When Zr3Pd4Sb4 (space group I-42m) is calculated with r2SCAN, the formation enthalpy is -0.83 eV/atom.
When Zr2V3Ge4 (space group P21/c) is calculated with r2SCAN, the formation enthalpy is -0.67 eV/atom.
When Co2Al (space group Cmmm) is calculated with r2SCAN, the formation enthalpy is -0.33 eV/atom.
We ran r2SCAN on Sc6Zn5Ga (space group Cmmm) and found that its formation enthalpy is -0.46 eV/atom.
When Hf3Zn2Ga4 (space group C2/m) is calculated with r2SCAN, the formation enthalpy is -0.44 eV/atom.
When Hf2ON2 (space group C2) is calculated with r2SCAN, the formation enthalpy is -2.39 eV/atom.
When MnFeRu2 (space group Imm2) is calculated with r2SCAN, the formation enthalpy is 0.03 eV/atom.
We ran r2SCAN on SrCaRu2O6 (space group Pmc21) and found that its formation enthalpy is -2.05 eV/atom.
When LiAcI4 (space group C2/m) is calculated with r2SCAN+rVV10, the formation enthalpy is -1.58 eV/atom.
When Pt3AuZn4 (space group P4/mmm) is calculated with r2SCAN, the formation enthalpy is -0.53 eV/atom.
When RbTl2TcBr8 (space group P2/m) is calculated with r2SCAN+rVV10, the formation enthalpy is -0.87 eV/atom.
We ran r2SCAN+rVV10 on C10H10CdCl2N2 (space group P21/c) and found that its formation enthalpy is -0.19 eV/atom.
When LiSr2Pd4As3 (space group P-4m2) is calculated with r2SCAN, the formation enthalpy is -0.86 eV/atom.
When MgVPd4 (space group P4/mmm) is calculated with r2SCAN, the formation enthalpy is -0.38 eV/atom.
We ran r2SCAN on NiPt3Ge (space group Pnma) and found that its formation enthalpy is -0.25 eV/atom.
When La8Ir3PtTe4 (space group R-3m) is calculated with r2SCAN+rVV10, the formation enthalpy is -1.35 eV/atom.
When Fe4OF7 (space group Cmc21) is calculated with r2SCAN+U, the formation enthalpy is -2.40 eV/atom.
We ran r2SCAN on CoPtSi (space group F-43m) and found that its formation enthalpy is -0.49 eV/atom.
We ran r2SCAN on VMo2Rh9 (space group P4/mmm) and found that its formation enthalpy is -0.27 eV/atom.
We ran r2SCAN on YSc5Ni4 (space group P4/mmm) and found that its formation enthalpy is -0.34 eV/atom.
We ran r2SCAN on Ba2PdPt4Sn3 (space group P-4m2) and found that its formation enthalpy is -0.75 eV/atom.
We ran r2SCAN on KAg3Mn(CN)6 (space group P312) and found that its formation enthalpy is 0.13 eV/atom.
When Li4ScF7 (space group F-43m) is calculated with r2SCAN, the formation enthalpy is -3.52 eV/atom.
We ran r2SCAN+U on CaLaV2O6 (space group Pm) and found that its formation enthalpy is -3.12 eV/atom.
We ran r2SCAN+U on In3UBr6 (space group P21/c) and found that its formation enthalpy is -1.16 eV/atom.
When NaTlInCl6 (space group P-31c) is calculated with r2SCAN+rVV10, the formation enthalpy is -1.41 eV/atom.
We ran r2SCAN on Mg4Pd2GaAl (space group P-6m2) and found that its formation enthalpy is -0.51 eV/atom.
We ran r2SCAN on Zr5Ge2As (space group I4/mcm) and found that its formation enthalpy is -0.91 eV/atom.
When CaGe2NbO7 (space group C2) is calculated with r2SCAN, the formation enthalpy is -2.38 eV/atom.
When Li2TlPuO6 (space group R3) is calculated with r2SCAN, the formation enthalpy is -1.92 eV/atom.
We ran r2SCAN on Ca2Sc3S6 (space group C2/m) and found that its formation enthalpy is -2.30 eV/atom.
We ran r2SCAN+rVV10 on PmHICl (space group R3m) and found that its formation enthalpy is -1.77 eV/atom.